Crystal, Space group, Case, Method, Remark, Result
Ga7AlAs8, F-43m, "Mn on Ga's site, an ordered alloy, on the 4a site with 4 As neighbours at a mean 2.46 Å, in the growth that favours it most, with chemical potentials relative to the elements of -1.03 eV for Mn and -0.9 eV for Ga", r2SCAN with HSE06 band edges, not checked against measurements, "formation energy (charge 0, Fermi level at VBM) 1.07 eV; formation energy (charge -1, Fermi level at VBM) 1.36 eV; midgap formation energy 0.62 eV"
alpha-Bi2Se3, -, "aluminum in an interstitial position, best-case growth conditions for incorporation, μ_Al = -1.53 eV with the elemental standard state as zero", r2SCAN+rVV10 with HSE06 band edges + a hydrogenic model with r2SCAN's band mass, a lower state may be missing; not checked against measurements, "formation energy (charge +2, Fermi level at VBM) -0.25 eV; formation energy (charge +1, Fermi level at VBM) 0.55 eV; formation energy (charge 0, Fermi level at VBM) 1.36 eV"
rhombohedral perovskite LaAlO3, -, "manganese dopant on an aluminum site, growth conditions chosen to minimise the dopant's formation energy, chemical potentials of 0 eV (Mn) and -2.87 eV (Al) referenced to the elements", r2SCAN with HSE06 band edges, not checked against measurements, "formation energy (charge +1, Fermi level at VBM) -2.55 eV; formation energy (charge 0, Fermi level at VBM) 0.57 eV; formation energy (charge -1, Fermi level at VBM) 4.38 eV; midgap formation energy 0.11 eV"
2H-MoTe2, P63/mmc, "interstitial Pt, in the growth that favours it most, with chemical potentials relative to the elements of -0.57 eV for Pt", r2SCAN+rVV10 with HSE06 band edges, a lower state may be missing; not checked against measurements, "formation energy (charge 0, Fermi level at VBM) 1.70 eV; formation energy (charge -2, Fermi level at VBM) 4.76 eV; midgap formation energy 1.70 eV"
ζ-Nb2O5, -, "strontium dopant on a niobium site, growth conditions chosen to minimise the dopant's formation energy, chemical potentials of -6.87 eV (Sr) and -7.36 eV (Nb) referenced to the elements", r2SCAN with HSE06 band edges, not checked against measurements, "formation energy (charge -3, Fermi level at VBM) 10.69 eV; midgap formation energy 4.60 eV"
ordered Mg0.25Zn0.75Se, #215, "molybdenum dopant on a zinc site, alloy with ordered site occupancies, growth conditions best suited to forming the defect, μ_Mo − μ_Mo(elemental) = 0 eV, μ_Zn − μ_Zn(elemental) = -0.58 eV", r2SCAN with HSE06 band edges, not checked against measurements, "formation energy (charge +2, Fermi level at VBM) 0.04 eV; formation energy (charge +1, Fermi level at VBM) 1.05 eV; formation energy (charge 0, Fermi level at VBM) 3.28 eV; formation energy (charge -1, Fermi level at VBM) 5.26 eV; formation energy (charge -2, Fermi level at VBM) 8.38 eV; midgap formation energy 2.37 eV"
Al8SbAs7, F-43m, "Ba on Al's site, an ordered alloy, on the 16e site with 4 As neighbours at a mean 2.48 Å, in the growth that favours it most, with chemical potentials relative to the elements of -2.39 eV for Ba and -0.4 eV for Al", r2SCAN with HSE06 band edges, not converged with the cell's size; not checked against measurements, "formation energy (charge 0, Fermi level at VBM) 3.43 eV; formation energy (charge -1, Fermi level at VBM) 4.25 eV; midgap formation energy 3.42 eV"
alpha-TeO2, #92, "palladium in an interstitial position, best-case growth conditions for incorporation, μ_Pd = -0.07 eV with the elemental standard state as zero", r2SCAN with HSE06 band edges, a lower state may be missing; an unsure finite-size correction; not checked against measurements, "formation energy (charge +4, Fermi level at VBM) -2.61 eV; formation energy (charge +3, Fermi level at VBM) -2.10 eV"
sphalerite (ZnS), -, "cobalt dopant on a zinc site, growth conditions chosen to minimise the dopant's formation energy, chemical potentials of -0.32 eV (Co) and -1.23 eV (Zn) referenced to the elements", r2SCAN with HSE06 band edges, the defect may not keep this charge in a larger cell; not checked against measurements, "formation energy (charge +1, Fermi level at VBM) 0.24 eV"
Al7BN8, #8, "rhenium dopant on a boron site, alloy with ordered site occupancies, growth conditions best suited to forming the defect, μ_Re − μ_Re(elemental) = 0 eV, μ_B − μ_B(elemental) = -1.72 eV", r2SCAN with HSE06 band edges, the host itself is unstable; the chemical potentials are unsure; not checked against measurements, "formation energy (charge +2, Fermi level at VBM) -2.93 eV; formation energy (charge +1, Fermi level at VBM) -0.73 eV; formation energy (charge 0, Fermi level at VBM) 2.26 eV; formation energy (charge -1, Fermi level at VBM) 6.32 eV; formation energy (charge -2, Fermi level at VBM) 10.90 eV; formation energy (charge -3, Fermi level at VBM) 16.11 eV"
zinc-blende CdS, F-43m, "Bi on S's site, in the growth that favours it most, with chemical potentials relative to the elements of 0 eV for Bi and -1.61 eV for S", r2SCAN with HSE06 band edges, not checked against measurements, "formation energy (charge +2, Fermi level at VBM) 0.18 eV; formation energy (charge +1, Fermi level at VBM) 0.65 eV; formation energy (charge 0, Fermi level at VBM) 1.66 eV; formation energy (charge -1, Fermi level at VBM) 3.25 eV; midgap formation energy 1.66 eV"
hafnon (HfSiO4), -, "manganese in an interstitial position, best-case growth conditions for incorporation, μ_Mn = -0.03 eV with the elemental standard state as zero", r2SCAN with HSE06 band edges, a lower state may be missing; an unsure finite-size correction; not checked against measurements, "formation energy (charge +4, Fermi level at VBM) -7.32 eV; formation energy (charge +3, Fermi level at VBM) -6.23 eV"
CdTe, -, "yttrium dopant on a cadmium site, growth conditions chosen to minimise the dopant's formation energy, chemical potentials of -2.67 eV (Y) and 0 eV (Cd) referenced to the elements", r2SCAN+rVV10 with HSE06 band edges + a hydrogenic model with r2SCAN's band mass, not checked against measurements, "formation energy (charge 0, Fermi level at VBM) 1.55 eV"
rocksalt PbSe, -, "gallium dopant on a lead site, growth conditions chosen to minimise the dopant's formation energy, chemical potentials of -0.02 eV (Ga) and 0 eV (Pb) referenced to the elements", r2SCAN+rVV10 with HSE06 band edges, not checked against measurements, "formation energy (charge +1, Fermi level at VBM) 0.51 eV; formation energy (charge 0, Fermi level at VBM) 1.22 eV; formation energy (charge -1, Fermi level at VBM) 1.38 eV; midgap formation energy 0.87 eV"
2H-MoSe2, -, "platinum in an interstitial position, best-case growth conditions for incorporation, μ_Pt = -0.12 eV with the elemental standard state as zero", r2SCAN+rVV10 with HSE06 band edges, a lower state may be missing; the defect may not keep this charge in a larger cell; not checked against measurements, "formation energy (charge +2, Fermi level at VBM) 2.47 eV; formation energy (charge +1, Fermi level at VBM) 2.18 eV"
orthorhombic Sb2Se3, #62, "rhodium dopant on an antimony site, Wyckoff 4c, CN = 5 (Se), d_avg = 2.84 Å, growth conditions minimizing the formation energy, with μ_Rh − μ_Rh(element) = -1.31 eV and μ_Sb − μ_Sb(element) = -0.48 eV", r2SCAN+rVV10 with HSE06 band edges, not checked against measurements, "formation energy (charge +2, Fermi level at VBM) 0.64 eV; formation energy (charge 0, Fermi level at VBM) 1.16 eV; formation energy (charge -1, Fermi level at VBM) 2.34 eV; formation energy (charge -2, Fermi level at VBM) 3.63 eV; formation energy (charge -3, Fermi level at VBM) 5.26 eV; formation energy (charge -4, Fermi level at VBM) 5.79 eV"
gamma-InSe, R3m, "interstitial Mn, in the growth that favours it most, with chemical potentials relative to the elements of -0.68 eV for Mn", r2SCAN+rVV10 with HSE06 band edges, not converged with the cell's size; a lower state may be missing; not checked against measurements, "formation energy (charge +1, Fermi level at VBM) 0.88 eV"
rhombohedral Bi2Te3, R-3m, "vanadium (V, which isn't a vacancy) on Bi's site, in the growth that favours it most, with chemical potentials relative to the elements of -0.91 eV for V and -0.11 eV for Bi", r2SCAN+rVV10 with HSE06 band edges, not checked against measurements, "formation energy (charge +2, Fermi level at VBM) 1.18 eV; formation energy (charge 0, Fermi level at VBM) 0.68 eV; formation energy (charge -1, Fermi level at VBM) 0.99 eV; midgap formation energy 0.56 eV"
MgZn7Se8, F-43m, "interstitial Al, an ordered alloy, in the growth that favours it most, with chemical potentials relative to the elements of -0.07 eV for Al", r2SCAN with HSE06 band edges, a lower state may be missing; the guest may have taken a host atom's site; not checked against measurements, "formation energy (charge +1, Fermi level at VBM) 1.00 eV"
ordered inverse spinel Zn2SnO4, #91, "iridium dopant on a zinc site, at the 4a Wyckoff position, CN = 6 (O), d_avg = 2.13 Å, growth conditions most favourable for incorporation, Δμ(Ir) = 0 eV, Δμ(Zn) = -1.86 eV, zero = pure element", r2SCAN with HSE06 band edges, an unsure finite-size correction; not checked against measurements, "formation energy (charge +3, Fermi level at VBM) -3.76 eV"
HfZrO4, Cmmm, "Pt on Hf's site, in the growth that favours it most, with chemical potentials relative to the elements of 0 eV for Pt and -9.21 eV for Hf", r2SCAN with HSE06 band edges, the host itself is unstable; the chemical potentials are unsure; not checked against measurements, "formation energy (charge -4, Fermi level at VBM) 14.86 eV; midgap formation energy 0.68 eV"
CuAu-ordered Ga0.5Al0.5As, -, "cobalt dopant on a gallium site, alloy with ordered site occupancies, growth conditions best suited to forming the defect, μ_Co − μ_Co(elemental) = -0.17 eV, μ_Ga − μ_Ga(elemental) = -0.56 eV", r2SCAN with HSE06 band edges, not checked against measurements, "formation energy (charge 0, Fermi level at VBM) 1.70 eV; formation energy (charge -1, Fermi level at VBM) 1.92 eV; formation energy (charge -2, Fermi level at VBM) 3.89 eV; midgap formation energy 1.00 eV"
α-BeO, -, "iron dopant on a beryllium site, growth conditions chosen to minimise the dopant's formation energy, chemical potentials of 0 eV (Fe) and -3.06 eV (Be) referenced to the elements", r2SCAN with HSE06 band edges, a lower state may be missing; the defect may not keep this charge in a larger cell; an unsure finite-size correction; not checked against measurements, "formation energy (charge +3, Fermi level at VBM) -1.86 eV"
tetragonal BaTiO3, -, "cerium dopant on a barium site, growth conditions chosen to minimise the dopant's formation energy, chemical potentials of -3.38 eV (Ce) and -2.64 eV (Ba) referenced to the elements", r2SCAN with HSE06 band edges, the perfect host is probably unstable at 0 K; not checked against measurements, "formation energy (charge +2, Fermi level at VBM) -5.23 eV; formation energy (charge +1, Fermi level at VBM) -3.31 eV; midgap formation energy -1.92 eV"
rhombohedral MoS2, -, "strontium dopant on a molybdenum site, growth conditions chosen to minimise the dopant's formation energy, chemical potentials of -4.94 eV (Sr) and -2.97 eV (Mo) referenced to the elements", r2SCAN+rVV10 with HSE06 band edges, not checked against measurements, "formation energy (charge -1, Fermi level at VBM) 6.65 eV; formation energy (charge -2, Fermi level at VBM) 7.39 eV; midgap formation energy 5.93 eV"
luzonite Ga0.75Al0.25As, -, "copper dopant on a gallium site, alloy with ordered site occupancies, growth conditions best suited to forming the defect, μ_Cu − μ_Cu(elemental) = 0 eV, μ_Ga − μ_Ga(elemental) = -0.9 eV", r2SCAN with HSE06 band edges + a polaron self-interaction correction, not checked against measurements, "formation energy (charge -1, Fermi level at VBM) 1.59 eV; midgap formation energy 0.76 eV"
molybdite (MoO3), -, "selenium dopant on an oxygen site, Wyckoff 4c, CN = 1 (Mo), d_avg = 1.67 Å, growth conditions minimizing the formation energy, with μ_Se − μ_Se(element) = 0 eV and μ_O − μ_O(element) = -1.59 eV", r2SCAN+rVV10 with HSE06 band edges, a lower state may be missing; not checked against measurements, "formation energy (charge 0, Fermi level at VBM) 1.75 eV"
cubic Sc2O3, Ia-3, "Co on Sc's site, on the 8a site with 6 O neighbours at a mean 2.12 Å, in the growth that favours it most, with chemical potentials relative to the elements of -1.77 eV for Co and -8.01 eV for Sc", r2SCAN with HSE06 band edges, not checked against measurements, "formation energy (charge +2, Fermi level at VBM) -1.30 eV; formation energy (charge +1, Fermi level at VBM) -0.68 eV; formation energy (charge 0, Fermi level at VBM) 0.89 eV; formation energy (charge -1, Fermi level at VBM) 3.52 eV; formation energy (charge -2, Fermi level at VBM) 8.44 eV; midgap formation energy 0.67 eV"
Al4Sb3As, P-43m, "interstitial Pt, an ordered alloy, in the growth that favours it most, with chemical potentials relative to the elements of -1.91 eV for Pt", r2SCAN+rVV10 with HSE06 band edges, a lower state may be missing; the defect may not keep this charge in a larger cell; not checked against measurements, "formation energy (charge +2, Fermi level at VBM) 2.62 eV"
ferroelectric LiNbO3, #161, "bismuth dopant on a niobium site, growth conditions chosen to minimise the dopant's formation energy, chemical potentials of -1.72 eV (Bi) and -7.72 eV (Nb) referenced to the elements", r2SCAN with HSE06 band edges, not checked against measurements, "formation energy (charge 0, Fermi level at VBM) 1.56 eV; formation energy (charge -1, Fermi level at VBM) 4.53 eV; formation energy (charge -2, Fermi level at VBM) 7.21 eV; midgap formation energy 1.56 eV"
ordered In0.25Al0.75P, #215, "platinum in an interstitial position, ordered alloy, at the chemical-potential limit that minimizes the defect formation energy, μ_Pt = -1.34 eV referenced to the element", r2SCAN with HSE06 band edges, a lower state may be missing; not checked against measurements, "formation energy (charge +2, Fermi level at VBM) 1.86 eV; formation energy (charge +1, Fermi level at VBM) 2.02 eV; formation energy (charge 0, Fermi level at VBM) 2.71 eV; formation energy (charge -1, Fermi level at VBM) 5.28 eV; formation energy (charge -2, Fermi level at VBM) 7.85 eV; midgap formation energy 2.71 eV"
ordered GeSe0.25S0.75, #2, "palladium dopant on a germanium site, ordered-alloy host, defect on the 2i Wyckoff position with 2 S and 1 Se neighbours (mean distance 2.48 Å), growth extreme that favours the defect, μ_Pd − μ_Pd(elemental) = -0.94 eV, μ_Ge − μ_Ge(elemental) = 0 eV", r2SCAN+rVV10 with HSE06 band edges, not checked against measurements, "formation energy (charge 0, Fermi level at VBM) 1.54 eV; formation energy (charge -1, Fermi level at VBM) 2.13 eV; formation energy (charge -2, Fermi level at VBM) 2.95 eV; midgap formation energy 1.32 eV"